Computed values

Q: What does r2SCAN give for a TaMoN contact on germanium(111)?
A: The interface energy E$_{int}$ is 0.71 J m-2.

Q: What does r2SCAN give for a CaPb$_3$ contact on cadmium sulfide (000$\bar{1}$)?
A: The interface energy E$_{int}$ is -1.20 J m-2.

Q: What does r2SCAN give for an IrSn contact on diamond(111)?
A: The interface energy E$_{int}$ is 3.38 J m-2.

Q: What does r2SCAN give for a TaV$_2$ contact on AlGaN$_2$(10$\bar{1}$0)?
A: The interface energy E$_{int}$ is 0.59 J m-2.

Q: What does r2SCAN give for Ca2In on AlGaN2(10-10)?
A: The interface energy E$_{int}$ is 0.54 J m-2.

Q: What does r2SCAN give for a lanthanum tristannide contact on gallium nitride (000$\bar{1}$)?
A: The interface energy E$_{int}$ is 1.04 J m-2.

Task: estimate the r2SCAN result for a magnesium contact on silicon(111).
Answer: interface energy E$_{int}$ 0.42 J m-2

Q: What does r2SCAN give for a Pt$_7$Cu contact on gallium arsenide (001)?
A: The interface energy E$_{int}$ is -0.17 J m-2.

Task: estimate the r2SCAN result for a Hf$_5$Ga$_3$ contact on gallium arsenide (001).
Answer: interface energy E$_{int}$ -0.17 J m-2

Q: What does r2SCAN give for a Cr$_3$Ge contact on diamond(001)?
A: The interface energy E$_{int}$ is 4.93 J m-2.

Q: What does r2SCAN give for a ZrRu$_2$ contact on gallium nitride (000$\bar{1}$)?
A: The interface energy E$_{int}$ is 0.99 J m-2.

Task: estimate the r2SCAN result for a tungsten disilicide contact on silicon(110), with interfacial Te.
Answer: interface energy E$_{int}$ 1.79 J m-2

Q: What does r2SCAN give for a TiOs contact on 6H-SiC(0001)?
A: The interface energy E$_{int}$ is 2.31 J m-2.

Task: estimate the r2SCAN result for a RhIn contact on zinc oxide (000$\bar{1}$).
Answer: interface energy E$_{int}$ 1.23 J m-2

Q: What does r2SCAN give for a TaRh$_3$ contact on germanium(110)?
A: The interface energy E$_{int}$ is 0.39 J m-2.

Task: estimate the r2SCAN result for a Pt$_3$Pb contact on gallium nitride (10$\bar{1}$0).
Answer: interface energy E$_{int}$ 0.88 J m-2